Simulation summary

[r²SCAN + Boltzmann transport with a constant mean free path] CaPtAs (#109), geometry optimized at the r²SCAN level (remark: this method missed its lab check; so anisotropic that a polycrystal's value can lie far from the mean): apparent carrier density from the size of the mean Hall coefficient at 295 K = 1.77 ×10²² cm⁻³, Hall mobility at 295 K per nm of mean free path = 1.46 cm²/(V s)
[r²SCAN+rVV10] clean TiN(100), reaction Hf(NMe2)4 → C8H23HfN4* + H* (by C-H scission, on the surface's metal atoms; Hf(NMe2)4 = tetrakis(dimethylamido)hafnium) at a full inhibitor layer of butylphosphonic acid (bound by BuPO3H2 → PC4H10O3* + ½ H2; 5.6 per nm²), cell footprint 1.78 nm² (remark: not checked against measurements; a surface atom is drawn up, over an unknown barrier; from a constrained structure, not a true saddle; its electronic state is in doubt): transition-state energy (relative to the separated reactants) = 8.81 eV, activation barrier (from the adsorbed state) = 9.37 eV, shift of the transition-state energy by the inhibitor (inhibited less uninhibited surface, each at its best site) = 10.88 eV
[scalar-relativistic r²SCAN] single gas-phase pair of neutral Ru and Ba atoms, most stable electronic state found within the spin-unrestricted approach: expectation value of S² (1.4 Å apart) = 0.00, expectation value of S² (1.5 Å apart) = 0.00, expectation value of S² (1.6 Å apart) = 0.00, expectation value of S² (1.8 Å apart) = 0.00, expectation value of S² (2 Å apart) = 0.00, expectation value of S² (2.2 Å apart) = 2.03
[harmonic transition-state theory on RPBE//rev-vdW-DF2] H-elimination step cyclo[C(CHC)CH(O)CHCHCHCH]* → cyclo[C(CHC)CH(O)CCHCHCH]* + H* on an Ru(101̄5) slab: log10 of the forward rate constant in s⁻¹ (200 °C) = -3.0, log10 of the forward rate constant in s⁻¹ (300 °C) = -0.2, log10 of the forward rate constant in s⁻¹ (400 °C) = 1.8, log10 of the backward rate constant in s⁻¹ (300 °C, per site at unit coverages) = 6.1
[r²SCAN on PBEsol geometries] Al (#225), interstitial N at the 60° dislocation with Burgers vector b = 1/2⟨110⟩, 1/2⟨110⟩(111) slip system, dislocation line along ⟨110⟩, one defect every 8.5 Å along the dislocation (remark: this method missed its lab check): binding energy to the dislocation (positive if they attract) = 0.43 eV
[r2SCAN] amorphous In-Ga-Zn oxide (In:Ga:Zn = 3:1:2), O atom (bonded to 2 Ga and 1 Zn at 1.82 to 1.94 Å), defect-free, quenched sample 1 (remark: such values missed their lab check; a learned potential made the glass): quadrupole coupling C_Q of ¹⁷O = 5.90 MHz, field-gradient asymmetry η = 0.55
[r2SCAN] extra cadmium atom in fluorosilicate glass (SiOF) with F content of 7%, q = 0, mean over supercells (remark: the glass is a bond-switching model): Bader charge of Cd (at the transition state of migration) = 0.17 e, net spin moment (at the transition state of migration) = 0 μB, distance from Cd to its nearest atom (at the transition state of migration) = 2.74 Å, strain energy of the glass (at the transition state of migration) = 0.56 eV
[LDA] wurtzite-structure AlN containing 16.7 at.% zinc and 16.7 at.% titanium relative to total cations, fully relaxed, single Al₃₂Zn₈Ti₈N₄₈ SQS, single domain (remark: not checked against measurements): elastic constant C11 = 336 GPa, elastic constant C12 = 149 GPa, elastic constant C13 = 130 GPa, elastic constant C33 = 286 GPa, elastic constant C44 = 92 GPa
[HSE06] Li₂PtH₂ (#71), r2SCAN-relaxed structure, a < b < c: ballistic conductance per area (across the (111) plane) = 0.352 ×10¹⁵ S/m²
[HSE06 ΔSCF on r²SCAN+rVV10 geometries] surface of dried amorphous SiO₂, with exposed Si atoms under strain and 1.4 free OH per square nanometre, surface O atom (bonded to Si, and to Si of the adsorbate; 0.8 Å below the adsorbate-free surface's top heavy atom) beside reacted SiH2I2 (split into HI2Si (on O) and H (on Si)), surface coverage 0.69 nm⁻² (remark: its lab check passed, but had no case like this; one small patch, and a learned potential made the glass; the surface is metastable, as it has a lower form; other products may be lower): core-level O 1s binding energy (from the vacuum level of the adsorbate-free surface, calibrated to one measured line) = 537.81 eV, core-level O 1s binding-energy shift (relative to the substrate's own line) = -0.35 eV
[ωB97M-V/SMD//B3LYP-D4] the aqueous cleavage of the Si-O bond of Si(OH)-O at a corner of the cube Si8O12, whose other corners bear H (a cluster model of SiO2) by H3PO4, 3 further explicit waters, etchant at 1 mol/L, associative path (remark: this method missed its lab check; the change with temperature is unreliable): Gibbs energy barrier at 80 °C (largest rise from the reactants or any minimum reached first) = 93.5 kJ/mol, log10 of the Eyring rate per bond in s⁻¹ (80 °C, 1 mol/L of etchant) = -1.0, Gibbs energy barrier at 160 °C (largest rise from the reactants or any minimum reached first) = 111.3 kJ/mol, log10 of the Eyring rate per bond in s⁻¹ (160 °C, 1 mol/L of etchant) = -0.5
[RPBE//rev-vdW-DF2] Al(CH3CH(CH3)O)(N(CH3)2) adsorbed on Al-terminated γ-TiAl(110) (remark: the same calculation in rev-vdW-DF2 missed its lab check): formation energy (against Al(s), CH4(g), H2O(g), NH3(g) and H2(g)) = 2.98 eV